Calculated properties

Cs2AgInCl6 double perovskite (Fm-3m) by PET-MAD-S 1.6 (machine-learned potential) → formation energy from the elements -1.69 eV/atom
rhombohedral Cs₁₂O₂Br₅Cl₃ (R32) by SevenNet-0 (machine-learned potential) → formation energy from the elements -1.70 eV/atom
cubic Ge₅C₃ (P4̄3m) by SCAN → formation energy from the elements 0.61 eV/atom
monoclinic MgHfO₃ (C2/m) by MACE-MPA-0 (machine-learned potential) → formation energy from the elements -3.31 eV/atom
hexagonal ThCoPb (P6̄2m) by AM05 (remark: doubtful: it includes the strain energy of another functional's geometry) → formation energy from the elements -0.29 eV/atom
hexagonal Mn₃Pd₃SiGe₂ (P6̄2m) by DFT-LDA → formation energy from the elements -0.25 eV/atom
TiTaVMoSi8 (Pmm2) by GGA-PBE → formation energy from the elements -0.31 eV/atom
monoclinic Hf₄AuZn (C2/m) by PW91 → formation energy from the elements -0.31 eV/atom
cubic NiCu₂ (Fm3̄m) by r²SCAN (remark: doubtful: it includes the strain energy of another functional's geometry) → formation energy from the elements 0.49 eV/atom
h-MgO (P6₃/mmc) by GGA-PBEsol (remark: doubtful: it includes the strain energy of another functional's geometry) → formation energy from the elements -2.72 eV/atom; vs observed: MgO (fcc, Fm-3m): formation enthalpy -143.84 kcal/mol (298 K)
cubic ordered Mn₃Si₀.₇₅Ge₀.₂₅ (Pm3̄m) by PW91 (remark: doubtful: it includes the strain energy of another functional's geometry) → formation energy from the elements -0.24 eV/atom
monoclinic Bi₄AsTe₃SeBr (Cm) by PBE+D3 (remark: doubtful: it includes the strain energy of another functional's geometry) → formation energy from the elements -0.25 eV/atom
monoclinic RuNiGe₂ (P2₁) by AM05 (remark: doubtful: it includes the strain energy of another functional's geometry) → formation energy from the elements -0.34 eV/atom
CoPt3Cu2 (P3m1) by optB88-vdW (remark: doubtful: it includes the strain energy of another functional's geometry) → formation energy from the elements -0.02 eV/atom
tetragonal RuRhAl₂ (P4/mmm) by GGA-PBEsol → formation energy from the elements -0.88 eV/atom
rhombohedral La₂ScAlO₆ (R3̄) by GGA-PBE (remark: doubtful: it includes the strain energy of another functional's geometry) → formation energy from the elements -3.40 eV/atom
SnGe4STe4 (R3m) by LAK (remark: doubtful: it includes the strain energy of another functional's geometry) → formation energy from the elements 0.00 eV/atom
cubic ordered HgTe₀.₇₅Se₀.₂₅ (P4̄3m) by GGA-PBE → formation energy from the elements -0.15 eV/atom
rhombohedral ordered Sn₀.₃₇₅Ge₀.₆₂₅ (R3) by GGA-PBE → formation energy from the elements 0.16 eV/atom
thortveitite-type In₂Ge₂O₇ (C2/m) by r²SCAN → formation energy from the elements -1.84 eV/atom
rhombohedral In₄NPAs₂ (R3m) by r²SCAN (remark: doubtful: it includes the strain energy of another functional's geometry) → formation energy from the elements -0.14 eV/atom
MoSeS, sheet by rSCAN (remark: doubtful: it includes the strain energy of another functional's geometry) → formation energy from the elements -0.85 eV/atom
monoclinic ordered Ge₀.₂₅Si₀.₇₅ (C2/m) by vdW-DF-cx (remark: doubtful: it includes the strain energy of another functional's geometry) → formation energy from the elements 0.02 eV/atom
rock-salt ScN by PET-OMat-S (machine-learned potential) → formation energy from the elements -1.97 eV/atom; vs observed: formation enthalpy -284.5 kJ/mol, or -1.474 eV/atom (single crystal, 298 K)
cubic Mg₃Ru₂ (P4₁32) by PET-MAD-S 1.6 (machine-learned potential) → formation energy from the elements -0.15 eV/atom
AlTaO4 (C2/m) by GGA-PBE → formation energy from the elements -2.99 eV/atom
HfTi2Ni3Sn3 (Imm2) by GGA-PBEsol → formation energy from the elements -0.58 eV/atom
orthorhombic TiSnS₄ (Imma) by MACE-MPA-0 (machine-learned potential) → formation energy from the elements -0.80 eV/atom
orthorhombic Zn₄Se₂STe (Pmm2) by WC (remark: doubtful: it includes the strain energy of another functional's geometry) → formation energy from the elements -0.56 eV/atom
monoclinic WMoSe₃Te (P2/m), sheet, 1 layer thick by MACE-MPA-0+D3(BJ) (machine-learned potential) → formation energy from the elements -0.42 eV/atom
thortveitite-type Mn₂P₂O₇ by WC (remark: not the ground state; doubtful: it includes the strain energy of another functional's geometry) → formation energy from the elements -2.11 eV/atom
TiNbSi4 (F222) by PET-OMAD-S (machine-learned potential) → formation energy from the elements -0.67 eV/atom